Calculated properties

RPBE gives H interstitial at the Σ3 (112)[1-10] symmetric tilt grain boundary in CsCl-type NiAl (one solute atom per 0.80 nm²) (remark: not checked against measurements) a Rice-Wang change in the work of separation per solute atom (negative if embrittling) (solute at its most stable site on either fracture surface) of -0.93 eV. r2SCAN+rVV10 predicts that an unsupported (001) nanosheet comprising 8 cationic layers of orthorhombic Pca21-ZrO<sub>2</sub> (polar axis c, with 1 × (F⁻ added on the positive face and O replaced by F on the negative face) per 27 Å² cell) (remark: not checked against measurements; the k-mesh can miss a band edge) has an electron affinity (from the bulk band edge, polarization's positive face) of 2.25 eV and an electron affinity (from the bulk band edge, polarization's negative face) of 3.17 eV. ωB97M-V/SMD//B3LYP-D4 gives the Si(OH)<sub>3</sub>-NHSiH<sub>3</sub> + 2 HF reaction in water (Si–N cleavage, silicon nitride cluster model) (3 further explicit waters, etchant at 1 mol/L, its parts already together, associative path) (remark: this method missed its lab check) an electronic energy of the reactant complex relative to the separated reactants of -41.2 kJ/mol, an electronic energy of the first transition state relative to the separated reactants (Si-F forms and H transfer) of -37.6 kJ/mol, an electronic energy of the intermediate relative to the separated reactants (adduct) of -91.0 kJ/mol, an electronic energy of the second transition state relative to the separated reactants (Si-N breaks) of -72.2 kJ/mol and an electronic energy of the product complex relative to the separated reactants of -139.1 kJ/mol. RPBE//r2SCAN+rVV10 predicts that the reaction Sr(OCH3)* + F* → Sr vacancy + SrF(OCH3)(g) at a top Sr atom (originally bonded to 7 F) on SrF<sub>2</sub>(111) (1.29 nm² cell) (remark: not checked against measurements) has a desorption energy of the etch product of 4.78 eV. r2SCAN+rVV10 gives (Be, Hf)-codoped w-GaN with Be on 25% and Hf on 25% of cation sites (stress-free, one quasi-random Ga24Be12Hf12N48 cell) (remark: not checked against measurements) a static permittivity perpendicular to c (at fixed strain) of 11.91 and a static permittivity along c (at fixed strain) of 18.32. DD-PBE0 gives F on O's site in amorphous InGaZnO4 of low density (4.75 g/cm³) (at an O site originally bonded to Ga at 1.86 Å, Ga at 1.89 Å, In at 2.23 Å) (remark: a learned potential made the glass; not checked against measurements; one site in one model) a transition level below conduction band (+1/-1) of 0.18 eV. B2GP-PLYP-D3(BJ)//ωB97X-D3(BJ) predicts that the gas-phase dissociation HfCp2H2 → HfCp2H + H (remark: not checked against measurements) has a bond dissociation energy at 0 K of 3.10 eV. r2SCAN + Landauer transport predicts that the (323) twin boundary in C11b WSi2 (remark: this method missed its lab check on pure metals' clean boundaries; sensitive to the cell, as the crystal has few channels; may not be converged) has a specific resistance of 16.2 fΩ m², a mean electron reflection probability of 69.7 % and a Landauer conductance per area of 0.04300 ×10¹⁵ S/m².